DFT results

Compound; System; Method; Remark; Result
PH3 adsorption on GaN(10-10) bearing Ga–NH2 and N–H terminations, one per top atom; coverage 1.01 per nm², intact; RPBE-D3//r2SCAN+rVV10; not checked against measurements; adsorption energy (negative if bound) -0.26 eV
WF6 adsorbed at the bare (110) facet of GaSb; coverage 0.63 per nm², intact; rev-vdW-DF2//r2SCAN+rVV10; "the same calculation in r2SCAN+rVV10 missed its lab check; the gap nearly closes, so it's sensitive to the cell and method"; adsorption energy (negative if bound) -0.38 eV
AlH(CH3)2 adsorbed on Al-terminated RuAl(100) precovered with 1.9 chd per nm²; 1.61 nm² cell, chd: 1,3-cyclohexadiene; RPBE//rev-vdW-DF2; the same calculation in rev-vdW-DF2 missed its lab check on clean surfaces; adsorption energy (negative if bound) -1.02 eV
MoOCl3 adsorbed on Mo(110) precovered with 10.7 H per nm²; 1.12 nm² cell; RPBE//rev-vdW-DF2; "the same calculation in rev-vdW-DF2 missed its lab check on clean surfaces; it may split as it lands"; adsorption energy (negative if bound) -2.03 eV
Sn(NMe2)4 adsorbed on α-cristobalite SiO2(101) with 4.9 F per nm²; coverage 0.61 per nm², intact; rev-vdW-DF2//r2SCAN+rVV10; not checked against measurements; adsorption energy (negative if bound) -0.67 eV
Ir(Me-amd)(CO)2 adsorbed on Ir(111) precovered with 5.6 NH per nm²; 1.61 nm² cell, Me-amd: N,N'-dimethylacetamidinate; rev-vdW-DF2; "this method missed its lab check on clean surfaces; the layer has a lower arrangement that the search missed; the search may have missed a lower arrangement of the layer"; adsorption energy (negative if bound) -2.43 eV
TaCl5 on a fluorinated bixbyite In2O3(111) slab with 3.4 F in bridging sites per nm²; coverage 0.56 per nm², intact; HSE06-D3//r2SCAN+rVV10; "not checked against measurements; a bond of the surface opens"; adsorption energy (negative if bound) -2.41 eV
CHF3 adsorbed on amorphous HfO2 with 6.7 F per nm²; coverage 0.84 per nm², intact; RPBE-D3//r2SCAN+rVV10; "not checked against measurements; one small patch, and a learned potential made the glass; the surface is metastable, as it has a lower form"; adsorption energy (negative if bound) -0.39 eV
atomic N/Ag(111), clean surface; coverage 0.87 per nm²; rev-vdW-DF2; the same calculation in r2SCAN+rVV10 missed its lab check; "adsorption energy (negative if bound) -2.31 eV; adsorption energy (against half a free N2 molecule) 2.85 eV"
Cp2Ru on a clean Cu(100) surface; coverage 0.99 per nm², intact; r2SCAN+rVV10; "this method missed its lab check; partly dissociated, with a bond stretched by over 18%"; adsorption energy (negative if bound) -1.15 eV
GaMe3 adsorbed on hydroxylated monoclinic ZrO2(001), with 7.5 bridging OH per nm²; coverage 0.93 per nm², intact; HSE06-D3//r2SCAN+rVV10; not checked against measurements; adsorption energy (negative if bound) -1.21 eV
SiH3Cl on the Si-terminated (10-12) surface of NbSi2 precovered with 5.2 I/nm²; 1.53 nm² cell; optB88-vdW//rev-vdW-DF2; the same calculation in rev-vdW-DF2 missed its lab check on clean surfaces; adsorption energy (negative if bound) -0.56 eV
MgCp2 adsorbed on amorphous Al2O3 with 7.2 F per nm²; coverage 0.90 per nm², intact; r2SCAN+rVV10; "not checked against measurements; partly dissociated, with a bond stretched by over 18%; one small patch, and a learned potential made the glass; the surface is metastable, as it has a lower form; a bond of the surface opens"; adsorption energy (negative if bound) -1.80 eV
AlI3 on the Al-terminated (110) surface of Al3Ti precovered with 10.0 Cl/nm²; 1.4 nm² cell; RPBE//rev-vdW-DF2; "the same calculation in rev-vdW-DF2 missed its lab check on clean surfaces; the surface itself rearranges; the layer has a lower arrangement that the search missed; may include a further rebuilding of the surface"; adsorption energy (negative if bound) 0.21 eV
BCl3 adsorbate on a substrate-free MoSe2 monolayer; coverage 0.66 per nm², intact; rev-vdW-DF2//r2SCAN+rVV10; not checked against measurements; adsorption energy (negative if bound) -0.34 eV
Al(iPr-amd)(CH3)2 adsorbed on Co(0001); iPr-amd: N,N'-diisopropylacetamidinate; r2SCAN+rVV10//rev-vdW-DF2; "the same calculation in rev-vdW-DF2 missed its lab check; some starts fell apart, so it may be short-lived"; "adsorption energy (negative if bound) -1.31 eV; formation energy (against Al(s), CH4(g), NH3(g) and H2(g)) 6.33 eV"
HF on Si-terminated tetragonal WSi2(112) with 12.1 preadsorbed F atoms per nm²; 1.24 nm² cell; RPBE//rev-vdW-DF2; "the same calculation in rev-vdW-DF2 missed its lab check on clean surfaces; the surface itself rearranges; an adsorbed state may be short-lived; the layer has a lower arrangement that the search missed; the search may have missed a lower arrangement of the layer; may include a further rebuilding of the surface"; "adsorption energy (negative if bound) 0.08 eV; change in adsorption energy from the clean surface (positive if weaker) 0.16 eV"
Rh(C2H4)2(2,4-pentanedionate) adsorbed on Rh(111) with a precoverage of 10.2 Si per nm²; 1.57 nm² cell, acac: acetylacetonate; optB88-vdW//rev-vdW-DF2; "the same calculation in rev-vdW-DF2 missed its lab check on clean surfaces; the surface itself rearranges; a bond is so stretched that an adsorbate may be little more than its pieces; an adsorbed state may be short-lived"; adsorption energy (negative if bound) -3.79 eV
AlCl3 on Al/Co-terminated CoAl(110) in the presence of preadsorbed PF3 (3.3 × 10¹⁴ cm⁻²); 0.91 nm² cell; rev-vdW-DF2; this method missed its lab check on clean surfaces; adsorption energy (negative if bound) -1.91 eV
Cl2 on Si0.5Ge0.5(100) with mixed Si–Ge dimers, OH on the Si end and H on the Ge end, on alternate sides of the row; coverage 0.82 per nm², intact; r2SCAN+rVV10; "not checked against measurements; one random arrangement of the alloy; at best metastable, as a reacted form is lower in r2SCAN+rVV10"; adsorption energy (negative if bound) -0.41 eV
CH3 on Al/Ni-terminated NiAl(110) with preadsorbed Cp (3.7 nm⁻²); 1.64 nm² cell; optB88-vdW//rev-vdW-DF2; the same calculation in rev-vdW-DF2 missed its lab check on clean surfaces; adsorption energy (negative if bound) -1.74 eV
SiMe3Cl adsorbed on AlN(10-10), with one OH on each top Al and one H on each top N; coverage 1.08 per nm², intact; HSE06-D3//r2SCAN+rVV10; "not checked against measurements; the surface is metastable, as it has a lower form"; adsorption energy (negative if bound) -0.54 eV
H2O adsorbed on Ru(10-15) precovered with 2.2 tmm per nm²; 1.35 nm² cell, tmm: trimethylenemethane; rev-vdW-DF2; "this method missed its lab check on clean surfaces; the layer rearranges into a lower form than its reference; the search may have missed a lower arrangement of the layer"; "adsorption energy (negative if bound) -0.57 eV; change in adsorption energy from the clean surface (positive if weaker) 0.26 eV"
SiCl2 adsorbate on the silicon-terminated (110) face of Mo3Si already covered by 14.8 additional silicon atoms per square nanometer; 1.35 nm² cell; RPBE//rev-vdW-DF2; "the same calculation in rev-vdW-DF2 missed its lab check on clean surfaces; an adsorbed state may be short-lived; the layer has a lower arrangement that the search missed"; "adsorption energy (negative if bound) -1.06 eV; change in adsorption energy from the clean surface (positive if weaker) 0.59 eV"